Calculated properties

A Ru atom (bonded to 10 C) of intact adsorbed Ru(EtCp)2 on pristine Cu₂O (111) facet (coverage = 0.81/nm2) was studied in r2SCAN ΔSCF on r2SCAN+rVV10 geometries (remark: not checked against measurements; another termination may be more stable; the surface is metastable, as it has a lower form; less sure for a transition metal in a compound), where its initial-state part of the Ru 3d5/2 shift (relative to Ru bonded to 10 C in gaseous Ru(EtCp)2) equals 1.46 eV.